An ordered monolayer of the carboxylic acid C9H18O2 (R-COOH → RCOO* + H*, R = octyl, H* on a surface anion) on pristine (0001) face of the α polymorph of Al2O3 (3.41 molecules per nm², 2 per cell) was studied in optB88-vdW on rev-vdW-DF2 geometries (remark: this kind of calculation missed its lab check; such changes were mostly too negative), where its surface-dipole contribution to the work function change on coating (vacuum-level step, no band bending) equals -0.78 eV.
Within r2SCAN, an O atom (bonded to 1 In, 1 Ga and 1 Zn at 1.84 to 2.15 Å) in a-InGaZnO4 (defect-free, quenched sample 1) (remark: such values missed their lab check; a learned potential made the glass) is found to have a C_Q(¹⁷O) of 4.85 MHz and a η (EFG) of 0.65.
Within r2SCAN+rVV10, a freestanding (001)-oriented monoclinic HfO2 (P21/c) thin film with a thickness of 6 cation layers (bare) (remark: not checked against measurements) is found to have a mean effective coordination number CN_eff for cation plane 1 from the top surface and its counterpart from the bottom surface of 4.9, a mean effective coordination number CN_eff for cation plane 2 from the top surface and its counterpart from the bottom surface of 6.3 and a mean effective coordination number CN_eff for cation plane 3 from the top surface and its counterpart from the bottom surface of 6.6.
CN on the (111) surface of molybdenum was studied in optB88-vdW//rev-vdW-DF2 (remark: the same calculation in rev-vdW-DF2 missed its lab check), where its formation energy E_f with respect to gaseous CH4, NH3 and H2 equals 0.66 eV.